Computed values

Q: What does HSE06 give for Zn_As in alpha-arsenic telluride (C2/m) (on the 4i site with 6 Te neighbours at a mean 2.88 Å)?
A: The nearest-neighbour Zn–Te distance, charge state +1 is 2.55 Å, the Δr(Zn) from the lattice site, q = +1 is 0.88 Å, the nearest-neighbour Zn–Te distance, charge state -1 is 2.62 Å and the Δr(Zn) from the lattice site, q = -1 is 0.67 Å.